compound, case, method, remark, d(N–Si) [Å], distance from surface N to the bonded Al atom of the adsorbate [Å]
"β-Si3N4(0001) (6.0 NH2/nm², 6.0 NH/nm²)", "surface N atom (bonded to 2 Si, and to Al of the adsorbate; 1.4 Å below the adsorbate-free surface's top heavy atom) beside the adsorbed product of the step N-H* + AlMe3 → N-AlMe2* + CH4, coverage 0.67 per nm²", r2SCAN+rVV10, the product may have lower forms, 1.70, 1.90